At the DD-PBE0 on HSE06 geometries level, Cr at the Al position in sapphire (Al2O3) (charge -2, spin 5/2, about C3 symmetry, nucleus: Al with 6 O at 1.83 to 1.99 Å, 3.24 Å from the atom with the most spin, mean of 3 alike) shows an e²qQ/h of ²⁷Al of -7.48 MHz and a spin density integrated over the atom's Voronoi cell of 0.003 electrons.

At the r2SCAN on HSE06 geometries level, Zn at the Al position paired with Hf at the Al position in wurtzite AlN (charge +1, spin 1/2, about Cs symmetry, nucleus: Al with 4 N at 1.87 to 1.90 Å, 1.9 Å from the atom with the most spin) shows an e²qQ/h of ²⁷Al of 4.35 MHz and a spin density integrated over the atom's Voronoi cell of -0.003 electrons.